First-principles data

DFT (r2SCAN) run on Heusler Co₂FeSi, lead incorporated on the silicon sublattice, 1 in 8 (remark: doubtful) finished: electronic density of states near the Fermi level (within about 0.4 eV) = 0.331 states/eV per atom
r2SCAN+rVV10 run on Ti₃Ru (space group Immm) finished: atomic volume = 16 Å³/atom
SevenNet-0 (machine-learned potential) run on Cu₃TaNbO₈ (space group P1) (remark: not the ground state) finished: bulk elastic modulus = 76 GPa
hybrid DFT (HSE06) run on elemental iron (space group R3̄m), (0001) face, 19.3 Å film finished: electronic density of states near the Fermi level (within about 0.2 eV) = 0.829 states/eV per atom
r2SCAN+rVV10 run on ZrMo₄ (space group I4/m), (100) face, 7.2 Å film finished: specific surface energy = 2.9 J/m2
DD-r2SCANH run on InGaZnO4 (space group R3m), Mg substituting for In, 1 in 4 finished: calculated width of the largest electronic gap close to E_F = 3.183 eV, calculated gap between the highest occupied and lowest unoccupied levels = 0.000 eV, net spin magnetisation per cell = 1 Bohr magnetons, largest atomic spin magnetic moment = 0.106 Bohr magnetons [experimental value: undoped InGaZnO4 (R-3m): band gap = 3.5 eV (single crystal)]
MACE-MPA-0 (machine-learned potential) run on Sn₂Sb₂STe₄ (space group P3̄m1), selenium incorporated on the tellurium sublattice (6-fold site), 1 in 16 (remark: doubtful: it includes the strain energy of another functional's geometry) finished: substitution energy = -0.2 eV
r2SCAN+D3(BJ) run on BeSe (space group P4/nmm), P substituting for Se, 1 in 16 finished: calculated width of the largest electronic gap close to E_F = 2.850 eV, calculated gap between the highest occupied and lowest unoccupied levels = 0.000 eV [experimental value: undoped BeSe (adamantine, F-43m): band gap = 4.3 eV (300 K)]
hybrid DFT (HSE06) run on K₃NbO₂S₂ (space group Fmm2), (110) face, 17.2 Å film finished: calculated band gap = 3.8 eV
SCAN run on AgAlSe2 (space group P3m1), (11-20) surface, 7.4 Å film (remark: doubtful: it includes the strain energy of another functional's geometry) finished: specific surface energy = 0.0 J/m2
r2SCAN+SOC run on Ti₃VC₃ (space group Cmcm), hafnium incorporated on the titanium sublattice (site 2 of 2), 1 in 12 finished: electronic density of states near the Fermi level (within about 0.4 eV) = 0.413 states/eV per atom
HSEsol run on WCu₄Al₃ (space group P4/mmm), (110) face, 7.8 Å film (remark: doubtful) finished: electron work function = 4.5 eV